Computed values

Q: What does PBE give for the Ge_Ga defect (next to 1 As and 3 P) in Ga4AlP3As2 (Imm2) (25% Ge doping)?
A: The lattice parameter a is 3.987 angstrom, the length of lattice vector b is 19.92 angstrom, the c-axis lattice parameter is 5.638 angstrom, the ⟨d⟩ from the doped site to its 4 NNs is 2.473 angstrom and the lattice volume change on a per-atom basis is 1.913 %.